methylated amorphous SiO2 (a model of SiOCH), with 2.8 Si-CH3 and 1.4 OH per nm², carrying the product of C-H* + RuO4 → C-(RuO4·H)*, reaction RuO2(OH)(μ-O)* + H2 → RuHO(OH)2(μ-O)*, 1.45 nm² cell, gas at 10 Pa | transition-state theory on r2SCAN+rVV10 (remark: not checked against measurements; one patch of a glass that a learned potential made; the slab may have a lower form) | Arrhenius activation energy of the reaction from the adsorbed state (250 °C): 1.08 eV | log10 of the prefactor of the reaction from the adsorbed state in s⁻¹ (250 °C): 10.6 | log10 of the rate constant of the reaction from the adsorbed state in s⁻¹ (250 °C): 0.2 | log10 of the reverse rate constant in s⁻¹ (250 °C): -3.8 | log10 of the forward rate per site in s⁻¹, ignoring the reverse reaction (250 °C): -7.9